{"formula": "Cs2MgMnCl6", "sg": "I4/mmm", "case": "substitutional bromine on the chlorine site (Br_{Cl}), 1/18 substitution", "xc": "DFT-HSE06", "computed largest energy gap near the Fermi level [eV]": 4.561, "computed HOMO-LUMO energy gap ΔE_HL [eV]": 4.561, "total magnetic moment per cell [μ_B]": 15, "largest local magnetic moment (spin contribution) [μ_B]": 4.650}
{"formula": "LaRh3Ga2", "sg": "P6/mmm", "case": "substitutional mercury on the gallium site (Hg_{Ga}), 5.56% Hg substitution", "xc": "WC", "remark": "doubtful", "mean density of states in a window of roughly ±0.4 eV centred on E_F [states/eV per atom]": 0.497}
{"formula": "Ta6Mo(10-10)", "sg": "R-3", "case": "10.5 Å thick", "xc": "mBEEF", "mean density of states in a window of roughly ±0.2 eV centred on E_F [states/eV per atom]": 1.155}
{"formula": "TiCu3Al2", "sg": "P63/mmc", "case": "neutral titanium vacancy (V_{Ti}), 48-atom supercell, elemental reference states", "xc": "DFT-PBEsol", "ΔE_f [eV]": 2.52}